{"formula": "orthorhombic SnAg2Sc", "sg": "Pnma", "xc": "DFT-r2SCAN", "energy of formation [eV/atom]": -0.17}
{"formula": "Ba2ZnTeO6", "sg": "Fm-3m", "xc": "r2SCAN+rVV10", "energy of formation [eV/atom]": -2.29}
{"formula": "triclinic RuCrO5", "sg": "P1", "xc": "r2SCAN+rVV10", "computed band gap [eV]": 0.24}
{"formula": "Al3BN4", "sg": "Pmn21", "xc": "DFT-r2SCAN", "computed least direct gap [eV]": 5.32}
{"formula": "tetragonal CoMnLaSi2", "sg": "P4/nmm", "xc": "DFT-r2SCAN", "bulk modulus [GPa]": 100}
{"formula": "orthorhombic GaZnCuS3", "sg": "C2221", "case": "temperature: 300, carriers: electrons, doping: 19", "xc": "DFT-r2SCAN", "ratio of the best axis's peak power factor with electrons at 300 K by AMSET to the worst axis's at that doping": 1.0, "peak figure of merit with electrons at 300 K for an assumed lattice": 0.16, "electrons' deformation potential [eV]": 6.9, "electronic permittivity, as AMSET was given it": 6.6, "static permittivity, as AMSET was given it": 9.2, "polar phonon's effective energy [meV]": 40}
{"formula": "tetragonal Nb3C3Sb", "sg": "P4/mmm", "xc": "DFT-r2SCAN", "density [g/cm³]": 7.40, "energy above competing phases [meV/atom]": 281, "cohesive energy [eV/atom]": 6.65, "states at Fermi level [per eV per atom]": 0.39}
{"formula": "Sr2CaH6", "sg": "Pnma", "xc": "DFT-r2SCAN", "energy of formation [eV/atom]": -0.66}
{"formula": "orthorhombic Ga2PtCoO6", "sg": "Pnnm", "xc": "DFT-HSE06", "computed least direct gap [eV]": 2.76, "density [g/cm³]": 7.69}
{"formula": "Fe6Si2B", "sg": "P-62m", "xc": "DFT-r2SCAN", "magnetisation μ0M in r2SCAN [T]": 1.61}
{"formula": "CuAuSeO4", "sg": "P1", "xc": "r2SCAN+rVV10", "net moment [μB/atom]": 0.00}
{"formula": "orthorhombic CdHgO2", "sg": "Pmma", "xc": "r2SCAN+rVV10", "net moment [μB/atom]": 0.00}
{"formula": "triclinic MnRhO5Se", "sg": "P-1", "xc": "r2SCAN+U+rVV10", "energy of formation [eV/atom]": -1.20}
{"formula": "monoclinic Sn4Na15IO18F2", "sg": "P2", "xc": "r2SCAN+rVV10", "shear modulus [GPa]": 48, "Young's modulus [GPa]": 118}
{"formula": "monoclinic BaGeO6S", "sg": "P21/c", "xc": "DFT-r2SCAN", "energy of formation [eV/atom]": -2.16}
{"formula": "trigonal Fe4MnRaO8", "sg": "P31c", "xc": "r2SCAN+U", "net moment [μB/atom]": 0.00}
{"formula": "tetragonal PbTcNa2", "sg": "P4/mmm", "xc": "DFT-r2SCAN", "energy of formation [eV/atom]": 0.15}
{"formula": "La2ScNiPt2C4", "sg": "P21/c", "xc": "DFT-r2SCAN", "computed band gap [eV]": 0.00}
{"formula": "rhombohedral Co3YSi", "sg": "R-3m", "xc": "DFT-r2SCAN", "density [g/cm³]": 6.98, "energy above competing phases [meV/atom]": 90, "cohesive energy [eV/atom]": 4.94, "states at Fermi level [per eV per atom]": 0.56}
{"formula": "olivine-type cobalt(III) phosphate", "xc": "r2SCAN+U", "largest altermagnetic splitting [eV]": 0.10, "mean altermagnetic splitting [eV]": 0.019, "lead of the best altermagnetic order over the best other [meV per magnetic atom]": 0.0}
{"formula": "CsLaAu4", "sg": "P4/nbm", "xc": "DFT-r2SCAN", "net moment [μB/atom]": 0.00}
{"formula": "cubic GaCo2Mg", "sg": "Fm-3m", "xc": "DFT-r2SCAN", "largest atomic moment [μB]": 1.35, "magnetisation [T]": 0.00, "size of the spin polarisation at Fermi level [%]": 0.00, "lead of parallel spins over the best other order [meV per magnetic atom]": -44}
{"formula": "monoclinic NbCr2O6", "sg": "Pc", "xc": "r2SCAN+U", "remark": "the magnetic order is undecided", "net moment [μB/atom]": 0.56}
{"formula": "triclinic Pr2B4O8ICl(001) surface", "sg": "P-1", "xc": "r2SCAN+rVV10", "surface energy [J/m2]": 0.17}
{"formula": "orthorhombic SnTi2O5", "sg": "Pbca", "xc": "r2SCAN+rVV10", "density [g/cm³]": 4.98, "energy above competing phases [meV/atom]": 23, "cohesive energy [eV/atom]": 6.32}
{"formula": "hexagonal SnZn3Se5", "sg": "P63/mmc", "xc": "r2SCAN+rVV10", "energy of formation [eV/atom]": -0.54}
{"formula": "MnCrF7", "sg": "C2", "xc": "r2SCAN+U+rVV10", "energy of formation [eV/atom]": -2.71}
{"formula": "monoclinic Ba3B19O7", "sg": "P21", "xc": "DFT-r2SCAN", "density [g/cm³]": 4.17, "energy above competing phases [meV/atom]": 43, "cohesive energy [eV/atom]": 6.33}
{"formula": "hexagonal MoLa3As5", "sg": "P63/m", "xc": "r2SCAN+rVV10", "density [g/cm³]": 7.07, "energy above competing phases [meV/atom]": 84, "cohesive energy [eV/atom]": 5.01, "states at Fermi level [per eV per atom]": 0.56}
{"formula": "triclinic Sc2Ge2NF13", "sg": "P-1", "xc": "r2SCAN+rVV10", "energy of formation [eV/atom]": -3.11}
{"formula": "rhombohedral Fe2CuS4", "sg": "R3m", "xc": "DFT-r2SCAN", "energy of formation [eV/atom]": -0.44}
{"formula": "orthorhombic perovskite GaYO3", "xc": "DFT-r2SCAN", "volume [Å³/atom]": 11.0}